Simulation summary

Formula & Symmetry & Case & Theory & Remark & Result \\
\hline
NbIrSi & Pnma & r2SCAN structure, axes b < a < c & r2SCAN + spin-orbit coupling & - & ρ₀λ product along a (constant mean free path approximation) 49.8 ×10⁻¹⁶ Ω m²; resistivity–mean free path product for transport along b, constant-λ approximation 41.3 ×10⁻¹⁶ Ω m²; (ρ₀λ)_c, constant mean free path 68.3 ×10⁻¹⁶ Ω m²; product of bulk resistivity and electron mean free path ρ$_{0λ}$ (constant λ, conductivity averaged over directions) 50.9 ×10⁻¹⁶ Ω m² \\
ZnSe & F$\bar{4}$3m, #216 & (111) ISF, free-electron density of 10×10²⁰ /cm³ & PBEsol on r2SCAN geometries & not checked against measurements & fault energy per unit area 27.4 mJ/m² \\
WC & P$\bar{6}$m2, #187 & free-standing (11$\bar{2}$0) slab, 0.44 nm thick,, number of atomic layers: 3, T: 300 K, transport axis: [0001] & RPBE on rescaled r2SCAN geometries & not checked against measurements; functionals differ widely on its moments & ballistic conductance per unit width 6.72 G₀/nm; ballistic conductance per unit cross-sectional area 1.18 ×10¹⁵ S/m²; ballistic G/A as a fraction of the bulk value 5.17; conductivity relative to bulk at the same constant relaxation time 4.11; relative contribution of the majority spin channel to the total ballistic conductance 46 % \\
Si(100)-(2×1):H with one H per dimer atom & - & reaction Si-H* + SiHCl3 → Si-SiHCl2* + HCl, cell footprint 1.18 nm², gas pressure set to 10 Pa & transition-state theory on r2SCAN+rVV10 & this method missed its lab check on sticking probabilities; with estimated vibrations & log10(r$_{net}$ / s⁻¹) per site at 150 °C, competing reactions neglected -19.3; log10(r$_{net}$ / s⁻¹) per site at 250 °C, competing reactions neglected -15.5; log10(r$_{net}$ / s⁻¹) per site at 350 °C, competing reactions neglected -12.9; log10(r$_{net}$ / s⁻¹) per site at 450 °C, competing reactions neglected -11.0 \\
Pt adatom on Al-terminated fluorite PtAl2(111) & - & bulk-terminated, minimum-surface-energy termination & PBEsol + transition-state theory with r2SCAN vibrations & the same calculation in r2SCAN missed its lab check on pure metals' adatoms; a lower form of the defect may exist & log10 of the defect diffusion coefficient in cm²/s at 300 °C -17.7; log10 of the surface mass-transport diffusivity δD (cm³/s) at 100 °C, stoichiometric crystal -50.1; log10 of the surface mass-transport diffusivity δD (cm³/s) at 300 °C, stoichiometric crystal -35.8; log10 of the surface mass-transport diffusivity δD (cm³/s) at 400 °C, stoichiometric crystal -31.8 \\
otherwise H-terminated GaN(0001) with one In atom substituted at the nearest equivalent top-layer site not bonded to the reaction site & - & reaction NH2* + H* → NH3(g) (recombinative desorption) at two neighbouring top atoms (Ga-NH2 and Ga-H), three out of four top-layer atoms carry H, 1.05 nm² simulation cell & transition-state theory on RPBE//r2SCAN+rVV10 & r2SCAN+rVV10 missed its lab check on barriers; the products lie above the transition state & log10 of k in 1/s for the activated step at a temperature of 700 °C 6.4; log10 of k in 1/s for the activated step at a temperature of 900 °C 7.4; log10 of k in 1/s for the activated step at a temperature of 1100 °C 8.2 \\
amorphous 1:3:2 indium-gallium-zinc oxide & - & O atom (neighbours Ga at 1.88 Å (which has 5 O), In at 2.10 Å (5 O), In at 2.18 Å (6 O)), pristine, quenched model 3, 1 eV broadening, energies calibrated against the measured ZnO peak & r2SCAN with half a core hole & not checked against measurements; a learned potential made the glass & O K-edge XAS peak cross-section (1st of 4 peaks) 0.94 Mb; σ$_{abs}$ at O K-edge peak 2 of 4 0.88 Mb; O K-edge absorption cross section at the 3rd of 4 peaks 0.85 Mb; O K-edge XAS peak cross-section (peak 4 of 4) 1.03 Mb \\
polar orthorhombic (Pca21) HfO2 with Sc on 12.5% of the cation sites and Nb on 12.5% of the cation sites & - & stress-free, one quasi-random Hf24Sc4Nb4O64 cell, uniform polarization reversal through the tetragonal structure & r2SCAN+rVV10 & - & mean distance moved by the anions relative to the cations 0.574 Å; effective charge of an anion over its travel -1.97 e \\
Pca2_1 Hf$_{0.5}$Zr$_{0.5}$O$_2$ (001) slab in vacuum (8 cation layers) & - & polar c axis, alternating Hf/Zr planes, (1×2) surface cell, 1 O²⁻ added to the positive face and as many removed from the negative face per 53 Å² & r2SCAN on r2SCAN+rVV10 geometries & not checked against measurements; rough, as the bare film leaves this phase & surface charge-pair formation energy E$_f$ with respect to the clean film (per pair, negative when favoured) 1.931 eV \\
GaF3(01-12) at its sixfold site & - & reaction Ga* + 3 F* + 3 CH4(g) → Ga vacancy + Ga(CH3)3(g) + 3 HF(g) at a top Ga atom (originally bonded to 6 F), 2.01 nm² cell & r2SCAN+rVV10 & this method missed its lab check on which materials etch & overall reaction energy, normalised to the number of atoms removed 7.70 eV \\
clean copper (111) surface & - & reaction SiH3(nBu) → C4H11Si* + H* (by C-H scission; SiH3(nBu) = butylsilane), simulation cell cross-section 0.88 nm² & r2SCAN+rVV10 & - & C–H separation at the saddle point for the bond that breaks 1.82 Å; lower bound on the imaginary frequency of the transition state 760 1/cm \\
subsurface interstitial S under the Rh(111) surface & - & 1.8 S atoms/nm², most stable site 2.15 to 4.3 Å deep & rev-vdW-DF2 & - & maximum host-atom displacement Δr$_{max}$ 0.35 Å; deformation energy E$_{def}$ of the host lattice 2.37 eV \\
amorphous 5:1:3 indium-gallium-zinc oxide & - & 12 O atoms (those within 4 Å of the defect) at an O vacancy (charge +2; the missing O was bonded to 3 In and 1 Zn; nearest metals In at 2.3 Å, In at 2.3 Å, Zn at 2.6 Å, In at 2.6 Å and In at 3.7 Å) & r2SCAN & not checked against measurements; a learned potential made the glass; without the cell's charged background, about 0.2 eV higher per unit of positive charge & average defect-induced change in the initial-state O 1s binding energy of the same atoms 0.29 eV \\
β-Si$_3$N$_4$ & P6$_3$/m, #176 & Ti$_\text{Si}$, charge-state-specific ground-state geometry & DD-r2SCAN & the supercell may bias an open shell's anisotropy; not checked against measurements & lowest principal value of the elastic dipole tensor for q = -1, E$_F$ = E$_{VBM}$ (positive = expansive) 10.5 eV; intermediate principal double-force moment of the defect (elastic dipole, positive = expansive), charge -1, Fermi level at the top of the valence band 17.0 eV; highest principal component of the elastic dipole tensor, P$_{max}$ (charge state -1, Fermi level at the valence band maximum, positive for expansion of the host) 22.7 eV \\
reaction cyclo[CCHCHCHCH]* → CHCHCHCHC* on Ni/Si-terminated NiSi(010) (axes b < a < c) & - & - & optB88-vdW//rev-vdW-DF2 & not checked against measurements; the surface itself rearranges & reaction energy E$_{rxn}$, non-interacting separate adsorbates -0.38 eV \\
monoclinic As$_2$Se$_3$ & P2$_1$/c, #14 & Cl$_\text{Se}$, Wyckoff position 4e, coordinated by 2 As at 2.41 Å on average & r2SCAN+rVV10 with HSE06 band edges & this method missed its lab check & charge-state transition level (+/0) referenced to the VBM 0.99 eV; donor ionization energy (+/0) 1.00 eV; acceptor ionization energy (0/-) 1.51 eV; charge-state transition level (0/-) under the CBM 0.49 eV \\
interstitial H in amorphous In2O3 & - & Fermi level at the conduction band minimum, against ½H2 & HISS & a learned potential made the glass; not checked against measurements; some of its traps are shallow in r2SCAN, and may ionise in a larger cell & site-to-site standard deviation of the formation energy in charge state -1 0.53 eV \\
third transition state in the aqueous cleavage of the Si-Si bond of Si(SiH3)2(OH)-SiH3 (a cluster model of silicon) by F⁻ & - & no further explicit waters, etchant at 1 mol/L, associative path; at this point: H transfer & B3LYP-D4/C-PCM & - & Si-Si bond distance (bond to the leaving group) 3.989 Å; imaginary frequency magnitude 1027 1/cm \\
AlH(CH$_3$)Br on the Al/Sc-terminated (111) surface of Al$_3$Sc & - & - & detailed balance with unit sticking on RPBE//rev-vdW-DF2 & the same calculation in rev-vdW-DF2 missed its lab check on binding energies; some starts fell apart, so it may be short-lived & common logarithm of the desorption rate coefficient k$_{des}$ in s⁻¹ at 200 °C 6.7; common logarithm of the desorption rate coefficient k$_{des}$ in s⁻¹ at 300 °C 8.5; common logarithm of the desorption rate coefficient k$_{des}$ in s⁻¹ at 400 °C 9.7 \\
thermal ALD of TiAl on Al-terminated γ-TiAl(110) from Ti(N(CH3)2)4, then Al(CH3)3, then H2 & - & doses: 10 Pa for 2 s then 100 Pa for 10 s then 100 Pa for 10 s, with 5 s purges & a mean-field microkinetic model on r2SCAN+rVV10//rev-vdW-DF2 (worse than guessing on published processes) & this model missed its lab check; the model has no sink for the precursor's carbon, so any that stays limits growth; saturation is unsure, as dense layers rebuild the surface; the slab's lower magnetic state isn't used; no growth of TiAl, with solid TiC favoured; that may be false, as this functional puts deposition too far uphill & net Al growth per cycle at 100 °C 0.00 atoms/nm²; net Ti growth per cycle at 100 °C 0.00 atoms/nm² \\
a-Al$_2$O$_3$ slab with 7.2 surface OH per nm² & - & reaction O-H* + PH3 → O-PH2* + H2, cell footprint 1.11 nm², gas pressure set to 10 Pa & transition-state theory on ωB97M-V//r2SCAN+rVV10 & r2SCAN+rVV10 missed its lab check on sticking probabilities; one patch of a glass that a learned potential made; other bonds change too; the slab has a lower form & log10(k_−1/s⁻¹) for the reverse step at 250 °C -10.9; decadic logarithm of the reaction probability per incident molecule at 250 °C -23.4 \\
gaseous Mo(O2CH)⁻ & - & septet, anion of: (formato)molybdenum & ωB97M-V//ωB97X-D3(BJ) & a ground state's spin is unsure & electronic energy of the quintet state with respect to the septet state 0.01 eV \\
bulk InAs (F-43m) in which 1.56% of the indium sites are occupied by magnesium (impurity density 2.8×10²⁰ cm⁻³) & - & periodic dopant array, charge state q = 0, cell fixed to the undoped r2SCAN+rVV10 lattice, no SOC & TASK on r2SCAN geometries & not checked against measurements & impurity scattering potential for holes (rms matrix element times cell volume) at q = 0.45 Å⁻¹ and 0.17 eV from the valence band edge 20 eV Å³ \\
the reaction MoCp2Cl2* + AlH3* → MoCp2Cl* + AlH3Cl* on Mo(110) & - & - & rev-vdW-DF2 & this method puts whole depositions too far uphill; a bond is so stretched that an adsorbate may be little more than its pieces & reaction energy E$_{rxn}$, non-interacting separate adsorbates -2.78 eV \\
hydroxylated monoclinic HfO2(-111), with 2.3 terminal OH and 2.3 bridging OH per nm² & - & C atom (bonded to 3 H and Al; C-Al 1.98 Å) of intact adsorbed AlMe2Cl, coverage 0.76 per nm² & r2SCAN ΔSCF on r2SCAN+rVV10 geometries & not checked against measurements & C 1s CLS (reference: C bonded to 3 H and Al in AlMe2Cl gas) -1.58 eV; initial-state part of the C 1s shift (relative to C bonded to 3 H and Al in gaseous AlMe2Cl) -0.23 eV; final-state (screening) part of the C 1s shift (relative to C bonded to 3 H and Al in gaseous AlMe2Cl) -1.35 eV \\
MgAl$_2$O$_4$ spinel & - & Hf$_\text{Mg}$ & HSE06 & - & ZPL for capture of a valence-band hole (initial charge state +1) 5.84 eV; d$_{FC}$ (hole capture, initial charge state +1) 1.48 eV; average phonon energy for hole capture in charge state +1 74 meV; HR factor S, lower limit (h⁺ capture, charge state +1) 19.9; classical barrier ΔE$_b$ for non-radiative hole capture in the +1 charge state 3.22 eV; luminescence peak if a centre of charge +1 captures a hole radiatively 4.36 eV \\
aqueous cleavage of the Si-O bond of Si(CH3)(OH)2-OSiH3 (a cluster model of a low-k organosilicate) by water (helped by F⁻) & - & 3 additional explicit H₂O, etchant at 1 mol L⁻¹, associative reaction path & PBE0-D3(BJ)/SMD//B3LYP-D4 & this method missed its lab check; the change with temperature is unreliable; a lower path may exist & log10 k (Eyring, per bond, k in s⁻¹, 80 °C, 1 M etchant) -3.4 \\
Al,Ga-codoped polar orthorhombic (Pca2_1) Hf$_{0.5}$Zr$_{0.5}$O$_2$ with Al on 3.12% and Ga on 3.12% of the cation sites and compensating vacancies on 1.56% of the O sites & - & no applied stress, Hf$_{15}$Zr$_{15}$AlGaO$_{63}$ quasirandom supercell (one configuration), homogeneous reversal via polar-spacer layer interchange & r2SCAN+rVV10 & not checked against measurements & polarization switching barrier 44.4 meV per formula unit; energy of the polarization-reversed state with respect to the starting state, for a fixed dopant arrangement 24.4 meV per formula unit; spontaneous polarization P$_s$ (half the switched charge along c) 44.6 μC cm⁻² \\
the aqueous equilibrium [SiF2(OH)3]⁻ + HF ⇌ [SiF3(OH)2]⁻ + H2O & - & - & ωB97M-V/SMD//B3LYP-D4 with 12 explicit outer waters & not checked against measurements, and ωB97M-V/SMD's mean absolute error on binding constants is 1.8 log units & log K at 25 °C 5.5; standard Gibbs free energy of reaction at 25 °C -31.6 kJ mol⁻¹ \\
F/AlN(0001) (top Al atoms 3/4 NH$_2$, 1/4 NH$_3$) & - & surface concentration 1.00E14 cm-2 & rev-vdW-DF2//r2SCAN+rVV10 & not checked against measurements; the slab has an unscreened polarization field & energy of adsorption, negative when adsorption is favorable -2.63 eV; ΔE$_{ads}$ relative to ½ F$_2$(g) -1.45 eV \\
atomic Cl adsorbed on α-cristobalite SiO2(101) with 4.9 Si-CH3 per nm² & - & surface concentration 0.61E14 cm-2 & rev-vdW-DF2//r2SCAN+rVV10 & not checked against measurements; at best metastable, as a reacted form is lower in r2SCAN+rVV10 & energy of adsorption, negative when adsorption is favorable -0.41 eV; ΔE$_{ads}$ relative to ½ Cl$_2$(g) 1.01 eV \\
Ne + Ti system (two neutral atoms in free space) & - & interaction energy as a fraction of the bare internuclear repulsion, lowest state identified & scalar-relativistic r2SCAN & not checked against measurements; r2SCAN's free Ti atom has a configuration that isn't the lowest in CCSD(T) & screening function at an interatomic distance of 0.7 Å 0.0365; screening function at an interatomic distance of 0.8 Å 0.0263; screening function at an interatomic distance of 0.9 Å 0.0196; screening function at an interatomic distance of 1 Å 0.0147; screening function at an interatomic distance of 1.1 Å 0.0107; screening function at an interatomic distance of 1.2 Å 0.00761 \\